{"compound": "the C40 VSi2(0001) / 7 F atoms per nm² / C40 VSi2(0001) junction", "system": "listed from the bottom up, close-packed rows parallel", "method": "PBEsol + Landauer transport", "remark": "the same calculation in r2SCAN missed its lab check on sharp joins of pure metals; an idealized interface; its magnetic state is unsure; a lower structure may exist", "specific resistance [fΩ m²]": 5.38, "mean electron reflection probability [%]": 70.2, "Landauer conductance per area [×10¹⁵ S/m²]": 0.1305}
{"compound": "the gas-phase reaction Mo(thd)3 + NH3 → Mo(NH2)(thd)2 + Hthd", "system": "thd: 2,2,6,6-tetramethyl-3,5-heptanedionato", "method": "PBE0-D3(BJ)", "remark": "not checked against measurements", "reaction enthalpy at 298 K [kJ/mol]": 159.5, "reaction entropy at 298 K and 1 bar [J/(mol K)]": 58}
{"compound": "wurtzite AlN with Mg on 16.7% of the cation sites and Ti on 16.7% of the cation sites", "system": "(0001) film at +1% biaxial strain, one quasi-random Al32Mg8Ti8N48 cell", "method": "HSE06 on r²SCAN+rVV10 geometries", "remark": "this method missed its lab check", "calculated band gap (counting any defect levels) [eV]": 2.75}
{"compound": "PSG with a 1:8 P:Si atomic ratio (modeled as Si32P4O74)", "system": "one CO molecule, at one cell's bottleneck, in a ring of 9 Si, 1 P and 10 O atoms, centred 2.13 Å from the nearest atom of the undisturbed glass, closest contact C to O 2.47 Å", "method": "r²SCAN+rVV10", "remark": "not checked against measurements; the glass is a bond-switching model", "barrier to permeation (highest point of the easiest path through the glass, relative to the free gas) [eV]": 0.67, "barrier to diffusion (highest point of the easiest path through the glass, relative to the lowest site) [eV]": 0.96, "zero-point correction to the barrier to permeation [eV]": 0.06}
{"compound": "polar orthorhombic (Pca21) ZrO2 with Mg on 3.12% of the cation sites and Nb on 6.25% of the cation sites", "system": "stress-free, one quasi-random Zr29Nb2MgO64 cell, single domain, axis 1 the long one and 3 along the polarization as counted from fluorite", "method": "r²SCAN+rVV10", "remark": "not checked against measurements", "elastic constant C44 [GPa]": 85, "elastic constant C55 [GPa]": 85, "elastic constant C66 [GPa]": 121}
{"compound": "bare Pnma-NiSi(010) (shortest cell edge along b)", "system": "intact adsorbed MoO2Cl2, coverage 0.89 per nm²", "method": "r²SCAN on r²SCAN+rVV10 geometries", "remark": "the thin slab distorts; the surface is metastable, as it has a lower form", "work function with the adsorbate [eV]": 5.00}
{"compound": "HfSiO4", "space_group": "I4_1/amd, No. 141", "system": "aluminum-on-silicon substitution (Al_Si)", "method": "DD-RSH-CAM", "remark": "a lower state may be missing; the carriers may be the host's own; a charge may not be stable; this method missed its lab check", "transition level above valence band (+1/0) [eV]": 0.41, "transition level below conduction band (+1/0) [eV]": 8.45}
{"compound": "an isolated pair of neutral Ne and Zr atoms", "system": "lowest electronic state found, head-on collision, by centre-of-mass energy", "method": "scalar-relativistic LDA", "remark": "not checked against measurements", "distance of closest approach (at 1 eV) [Å]": 1.913, "distance of closest approach (at 3 eV) [Å]": 1.690, "distance of closest approach (at 10 eV) [Å]": 1.431, "distance of closest approach (at 30 eV) [Å]": 1.182, "distance of closest approach (at 100 eV) [Å]": 0.899, "distance of closest approach (at 300 eV) [Å]": 0.679}
{"compound": "a-In–Ga–Zn–O with cation ratio In:Ga:Zn = 1:1:2", "system": "Zn atom (bonded to 4 O at 1.92 to 2.05 Å), defect-free, quenched sample 6", "method": "HSE06 on r²SCAN geometries", "remark": "such values missed their lab check; a learned potential made the glass", "quadrupole coupling C_Q of ⁶⁷Zn [MHz]": -22.6}
{"compound": "methylated a-SiO2 representing SiOCH, with surface densities of 2.8 nm⁻² for Si-CH3 and 1.4 nm⁻² for OH", "system": "dimethylbis(methylcyclopentadienyl)hafnium adsorbed, 1.45 nm² cell", "method": "r²SCAN+rVV10", "remark": "one patch of a glass that a learned potential made; the slab may have a lower form", "change in the cell's dipole moment on adsorption (positive if its positive end points outward) [e Å]": -0.03, "zero-point correction to the adsorption energy [eV]": 0.03, "harmonic entropy of adsorption (250 °C, 1 bar) [J/(mol K)]": -188}
{"compound": "clean (0001) facet of Co", "system": "reaction MoCl5 → MoCl4* + Cl* at a full inhibitor layer of acetylacetone (enol) (bound by Hacac → C5H7O2* + ½ H2; 2.7 per nm²), 1.47 nm² cell, gas at 10 Pa", "method": "transition-state theory on r²SCAN+rVV10", "remark": "not checked against measurements; each molecule is taken to wait as the bound ion; from a constrained structure, not a true saddle; the adsorbed precursor is ionized, so this holds only at about one per cell; the top may be a constrained point on the way into the layer; with estimated vibrations", "Arrhenius activation energy of the reaction from the adsorbed state (400 °C) [eV]": 0.66, "log10 of the prefactor of the reaction from the adsorbed state in s⁻¹ (400 °C)": 12.1, "log10 of the rate constant of the reaction from the adsorbed state in s⁻¹ (400 °C)": 7.2, "log10 of the forward rate per site in s⁻¹, ignoring the reverse reaction (400 °C)": 4.1}
{"compound": "a-In–Ga–Zn–O with cation ratio In:Ga:Zn = 4:1:1", "system": "O atom (bonded to 1 In, 1 Ga and 1 Zn; 3.79 Å from the defect) at interstitial H (charge -1; as a hydroxyl; nearest metals In at 2.4 Å, Zn at 2.5 Å, In at 2.5 Å, In at 2.8 Å and In at 2.9 Å)", "method": "HSE06 on r²SCAN geometries", "remark": "such values missed their lab check; a learned potential made the glass; metals trap two of the electrons, and in HSE06 such forms are almost never as stable as charge +1; includes a lasting rearrangement of the glass", "quadrupole coupling C_Q of ¹⁷O [MHz]": 4.44}